BiSbTe<sub>3</sub>, neutral Bi-on-Te antisite defect (next to 3 Bi and 3 Sb) in a sheet, 20-atom cell by SCAN => work function 5.17 eV
Ta<sub>4</sub>ZrC<sub>5</sub> [C2/m, No. 12], neutral O at an interstitial site, 30-atom cell, from the pure elements by GGA-PBE (remark: doubtful: it includes the strain energy of another functional's geometry) => formation energy 1.81 eV
ordered Ta<sub>0.4</sub>Nb<sub>0.6</sub>N [Amm2, No. 38] by WC (remark: doubtful: it includes the strain energy of another functional's geometry) => formation energy -1.55 eV/atom
Cr<sub>2</sub>Te<sub>3</sub> [R-3, No. 148] by PET-OMat-S (machine-learned potential) => formation energy -0.21 eV/atom
Al<sub>2</sub>Co [P2/m, No. 10], (001) facet, 19.0 Å film by RPBE (remark: doubtful: it includes the strain energy of another functional's geometry) => surface energy σ 1.61 J/m²
Mo4GaSe4S4 [Cm], neutral S vacancy (site 3 of 3), 26-atom cell, from the pure elements by PET-OMat-S (machine-learned potential) => formation energy 3.68 eV
TiWPd2Si4 [P4/mmm], neutral Ti-on-Pd antisite (next to 2 Pd, 8 Si and 4 W), 32-atom cell by GGA-PBEsol => mean radial displacement of the defect's first coordination shell (positive outward) -0.005 Å, maximum atomic displacement in the host lattice 0.188 Å
Hf<sub>2</sub>S [P6<sub>3</sub>/mmc, No. 194] by SevenNet-0 (machine-learned potential) => V/N 19.5 Å³/atom
trigonal Te, (0001) facet, 6.0 Å film by GGA-PBEsol => VBM depth below vacuum 5.40 eV [measured: Te (P3121): ionisation energy 4.9 eV (photoemission threshold)]
ordered WS<sub>1.2</sub>Se<sub>0.8</sub> [Cm, No. 8], 2D sheet, 1 layer by PBE+D3(BJ) => computed lowest direct bandgap 1.816 eV
orthorhombic Ni<sub>2</sub>Si, (100) facet, 7.4 Å film by GGA-PBEsol => DOS near E<sub>F</sub> (about ±0.2 eV) 0.638 states/eV per atom
InSb-I, (110) facet, 11.7 Å film by HSEsol => VBM depth below vacuum 4.98 eV [measured: ionisation energy 4.77 eV (single crystal, (110) face, 300 K, p-type, 5e14 cm-3, photoelectric emission)]
Mo2CB [R-3m], neutral B vacancy, 28-atom cell by r²SCAN => DOS near E<sub>F</sub> (about ±0.4 eV) 0.475 states/eV per atom
Sc<sub>2</sub>O<sub>3</sub> [R-3c, No. 167] by r²SCAN (remark: doubtful: it includes the strain energy of another functional's geometry) => formation energy -3.85 eV/atom [measured: Sc2O3 (cubic, Ia-3): formation enthalpy -1908.3 kJ/mol, or -3.9556 eV/atom (298 K)]
InCuAuLi [F-43m, No. 216] by PET-OMAD-S (machine-learned potential) => formation energy -0.28 eV/atom
GeSiN<sub>2</sub>O [P1, No. 1], neutral Si-on-Ge antisite defect, 30-atom cell, from the pure elements by GGA-PBEsol (remark: doubtful: it relaxed to a cell whose proportions differ from the given one's by over 8%) => formation energy -2.69 eV